Simulation summary

Q: What does PBEsol give for Si: silicon with 2 Sn added and 3 Si removed, structure 5fcc56?
A: The energy relative to the initial configuration is 0.14 eV.

Q: What does PBEsol give for GaAs: GaAs with 3 As removed, in charge state −1, structure bb0fcb?
A: The energy relative to the initial configuration is -0.01 eV.